{"formula": "In0.367Ga0.633N", "sg": "P63mc", "case": "random alloy", "xc": "HSE06 hybrid DFT", "theoretical E_gap with SO coupling [eV]": 1.98, "theoretical band gap bowing parameter [eV]": 1.29}
{"formula": "LaAgOTe", "sg": "P4/nmm", "case": "F on Te's site", "xc": "r2SCAN with HSE06 band edges", "remark": "further charges may be stable", "unpaired electron count at charge +1": 0.00, "unpaired electron count at charge 0": 1, "unpaired electron count at charge -1": 0.00, "unpaired electron count at charge -3": 0.00}
{"formula": "Pr(HF)(BF4)2F", "sg": "P21/m, No. 11", "case": "(100) slab, top layer F (out of F3B), then F, B (out of FB), 2 F, F (out of FB), F2B (out of F3B) and Pr", "xc": "r2SCAN meta-GGA", "surface energy γ [J m⁻²]": 0.40}
{"formula": "Ga1.5Rh0.5O3", "sg": "R-3c", "case": "random alloy", "xc": "r2SCAN meta-GGA", "heat of formation [eV per atom]": -1.76}